rev-vdW-DF2 run on WMo3S4Se4 in Pm, +2% biaxial strain in the (001) plane, other dimensions held finished: reciprocal of the direction-averaged inverse hole effective mass = 0.833 m_0, strain energy = 10.87 meV per atom, average in-plane stress (σxx + σyy)/2 (tensile > 0) = 4.568 GPa
PBE+D3(BJ) run on tetragonal AlPO4 in I-4 (remark: doubtful) finished: reciprocal of the direction-averaged inverse hole effective mass = 7.313 m_0